Simulation summary

With BEEF-vdW, we obtain for Cd5S4Se (I-4) a hole conductivity effective mass (directional harmonic mean) of 0.287 m0.
Calculations on an In dopant on an Ag site in chalcopyrite AlAgS2 (1 in every 8 substituted) with r2SCAN+rVV10 yield a ΔE_sub of 1.16 eV.
With MS-PBEl, we obtain for the (010) face of monoclinic RuSr3C4 (C2/m, #12) (9.4-Å-thick slab) (remark: doubtful: it includes the strain energy of another functional's geometry) a specific surface energy of 1.08 J/m^2.
With PET-OMAD-S+D3(BJ) (machine-learned potential), we obtain for monoclinic Ca6LiNa2N3Te3 (C2/m, #12) an atomic volume of 19.9 Å³ per atom.
With GGA-PBEsol, we obtain for the (100) face of tetragonal VNa2KO4 (I-42m, #121) (11.5-Å-thick slab) an ionization potential (IP) of 6.15 eV.
With PET-MAD-S 1.6 (machine-learned potential), we obtain for Cd2SnSe3S (Cm) an atomic volume of 29.1 Å³ per atom.
Calculations on the (11-20) face of trigonal SnCa2Te3 (P-3m1, #164) (13.4-Å-thick slab) with r2SCAN+SOC (remark: doubtful: it includes the strain energy of another functional's geometry) yield a specific surface energy of 0.50 J/m^2.
With GGA-PBEsol, we obtain for the (100) surface of V4Pd (Fmmm) (9.2 Å film) an average nearest-neighbor distance of 2.448 angstrom, a z_max − z_min of the slab's atomic positions of 8.101 angstrom and a minimum distance between any two atoms of 2.348 angstrom.
With SOGGA, we obtain for L11 PtCu (R-3m) an average DOS within approximately ±0.4 eV of the Fermi level of 0.538 states/eV per atom.
With r²SCAN, we obtain for a neutral Ti vacancy defect (site 2 of 2) in trigonal WTiN2 (P3m1, #156) (periodic cell with 32 atoms) an average outward relaxation of the first-neighbor shell around the defect of 0.043 angstrom and a largest atomic shift in the host crystal of 0.317 angstrom.
With GGA-PBEsol, we obtain for a 2D sheet of MgCaSbI a unit cell dimension a of 4.591 angstrom and a distance between the outermost atomic planes of 10.89 angstrom.
With GGA-PBEsol, we obtain for tetragonal Zn5Pd2 (P4/mbm, #127) an atomic volume of 14.7 Å³ per atom.